With r2SCAN meta-GGA, we obtain for Ba<sub>3</sub>SrTi<sub>4</sub>O<sub>10</sub> in I4/mmm an electronic density of states near the Fermi level (within about 0.4 eV) of 0.313 states/eV per atom, a spin polarization near the Fermi level of 23.25 %, a Hill-averaged shear modulus G<sub>H</sub> of 79.68 GPa, a Hill-averaged Young's modulus of 190.5 GPa, a c<sub>11</sub> of 284.5 GPa and a c<sub>12</sub> of 70.27 GPa.

With DFT-LDA, we obtain for CH<sub>4</sub>Sb<sub>2</sub>Te in P2<sub>1</sub>2<sub>1</sub>2 (at 0.5 GPa) an electronic density of states near the Fermi level (within about 0.4 eV) of 0.203 states/eV per atom.

Calculations on Ru<sub>4</sub>CoIr<sub>7</sub> in C2 (-3.6% uniaxial strain along [010], other dimensions held) with r2SCAN meta-GGA yield an electronic density of states near the Fermi level (within about 0.4 eV) of 0.903 states/eV per atom, an E<sub>strain</sub> of 43.02 meV per atom and a longitudinal stress in uniaxial tension (+) or compression (−) of -29.77 GPa.

Calculations on CoNiSi<sub>4</sub> in Pmmn (+1.5% biaxial strain in the (100) plane) with WC yield an electronic density of states near the Fermi level (within about 0.4 eV) of 0.212 states/eV per atom, an E<sub>strain</sub> of 5.579 meV per atom and a half-trace of the in-plane stress tensor (compression negative) of 4.566 GPa.

With DFT (PBEsol), we obtain for MoGa<sub>2</sub>SbO<sub>8</sub> in Cmmm (remark: not the ground state) an electronic density of states near the Fermi level (within about 0.4 eV) of 0.087 states/eV per atom, a spin polarization near the Fermi level of 35.96 % and a maximum atom-resolved spin moment of 0.763 μ_B.

With r2SCAN meta-GGA, we obtain for CoPt<sub>2</sub> in Immm (spins up-up-down-down) an electronic density of states near the Fermi level (within about 0.4 eV) of 0.934 states/eV per atom, a maximum atom-resolved spin moment of 2.138 μ_B and a relative energy vs. the run started with all spins parallel of 132.7 meV per Co atom.

Calculations on BaLuP<sub>2</sub>O<sub>8</sub> in P-3m1 (+1% biaxial strain in the (0001) plane) with HSE03+SOC yield an electronic density of states near the Fermi level (within about 0.4 eV) of 0.692 states/eV per atom, an E<sub>strain</sub> of 1.374 meV per atom and a half-trace of the in-plane stress tensor (compression negative) of 1.392 GPa.

Calculations on Pt<sub>4</sub>Ni<sub>3</sub>PdAu<sub>4</sub>In<sub>4</sub> in I4mm with HSE06 hybrid DFT yield an electronic density of states near the Fermi level (within about 0.4 eV) of 0.276 states/eV per atom.

Calculations on ordered Zr<sub>0.5</sub>Ti<sub>0.5</sub>Co in P4/mmm (P4/mmm order with 67% unlike pairs) with DFT (PBEsol) yield an electronic density of states near the Fermi level (within about 0.4 eV) of 1.153 states/eV per atom, a spin polarization near the Fermi level of 2.55 %, a maximum atom-resolved spin moment of 0.597 μ_B and an energy relative to the Fm-3m ordering of -0.892 meV per atom.

Calculations on WAlO<sub>4</sub> in P2<sub>1</sub>/c with optPBE-vdW yield an electronic density of states near the Fermi level (within about 0.4 eV) of 0.477 states/eV per atom.

Calculations on LaAu<sub>7</sub>O<sub>12</sub> in Im-3 with DFT-LDA yield an electronic density of states near the Fermi level (within about 0.4 eV) of 0.308 states/eV per atom.

With DFT (PBEsol), we obtain for Fe<sub>6</sub>C<sub>3</sub>N<sub>2</sub> in R-3m an electronic density of states near the Fermi level (within about 0.4 eV) of 0.802 states/eV per atom.

With HSE06 hybrid DFT, we obtain for Cu<sub>4</sub>AlInS<sub>6</sub> in Cm an electronic density of states near the Fermi level (within about 0.4 eV) of 0.407 states/eV per atom.

Calculations on Co<sub>2</sub>AgS<sub>4</sub> in Fd-3m (at 7.5 GPa) with HSE06 hybrid DFT yield an electronic density of states near the Fermi level (within about 0.4 eV) of 0.295 states/eV per atom.

Calculations on SrCu<sub>2</sub>O<sub>3</sub> in Pmmn (+0.8% biaxial strain in the (010) plane) with DFT (PBEsol) yield an electronic density of states near the Fermi level (within about 0.4 eV) of 0.303 states/eV per atom, an E<sub>strain</sub> of 0.689 meV per atom and a half-trace of the in-plane stress tensor (compression negative) of 1.262 GPa.

With DFT-LDA, we obtain for Mn<sub>2</sub>Ge in P6<sub>3</sub>/mmc (spins ferromagnetic) an electronic density of states near the Fermi level (within about 0.4 eV) of 0.905 states/eV per atom, a spin polarization near the Fermi level of -16.63 % and a maximum atom-resolved spin moment of 2.552 μ_B.

With LAK, we obtain for Sn3Si3C8 in R3m an electronic density of states near the Fermi level (within about 0.4 eV) of 0.030 states/eV per atom.

With HSE06 hybrid DFT, we obtain for Ru<sub>2</sub>VO<sub>6</sub> in P4<sub>2</sub>/mnm an electronic density of states near the Fermi level (within about 0.4 eV) of 0.273 states/eV per atom.

Calculations on Mg<sub>4</sub>La<sub>4</sub>Li<sub>3</sub>CdIn<sub>4</sub> in P-43m with GAM yield an electronic density of states near the Fermi level (within about 0.4 eV) of 0.922 states/eV per atom.

With vdW-DF-cx, we obtain for Mo<sub>3</sub>InO<sub>9</sub> in P6mm (+2.4% uniaxial strain along [0001]) an electronic density of states near the Fermi level (within about 0.4 eV) of 0.324 states/eV per atom, a spin polarization near the Fermi level of 9.65 % and a maximum atom-resolved spin moment of 0.138 μ_B.

With rev-vdW-DF2, we obtain for Ga2AlN2P in P63mc (-1.5% uniaxial strain along [1-100]) an electronic density of states near the Fermi level (within about 0.4 eV) of 0.069 states/eV per atom, an E<sub>strain</sub> of 1.479 meV per atom and a longitudinal stress in uniaxial tension (+) or compression (−) of -2.339 GPa.

With PBEsol+SOC, we obtain for LaMn2GeSi in I4mm (spins ferromagnetic) an electronic density of states near the Fermi level (within about 0.4 eV) of 0.702 states/eV per atom, a maximum atom-resolved spin moment of 1.899 μ_B and a maximum absolute local orbital moment of 0.027 μ_B.

With r2SCAN meta-GGA, we obtain for Sr<sub>2</sub>Fe<sub>3</sub>O<sub>5</sub> in Cmmm (spins alternating (001) planes) an electronic density of states near the Fermi level (within about 0.4 eV) of 0.238 states/eV per atom, a maximum atom-resolved spin moment of 3.496 μ_B and an energy difference E − E(FM start) of -0.43 meV per Fe atom.

Calculations on TaNb5N6 in R3 with DFT-LDA yield an electronic density of states near the Fermi level (within about 0.4 eV) of 0.341 states/eV per atom.